Computed values

compound & symmetry & system & functional & remark & Bader effective charge of an individual Te atom at a distance of 0.0 Å from the defect center [e] & Bader effective charge of an individual Te atom at a distance of 2.8 Å from the defect center [e] & average net Bader charge of 2 tellurium atoms at a distance of 3.0 Å from the defect centre [e] & Bader effective charge of an individual Cd atom at a distance of 3.1 Å from the defect center [e] & Bader effective charge of an individual Cd atom at a distance of 3.2 Å from the defect center [e] & Bader effective charge of an individual Cd atom at a distance of 3.3 Å from the defect center [e] \\
\hline
zinc-blende CdTe & F-43m & interstitial Te, charge +2 & r2SCAN & metastable, as the same atoms form a lower defect & 0.00 & -0.41 & -0.48 & 0.59 & 0.58 & 0.60 \\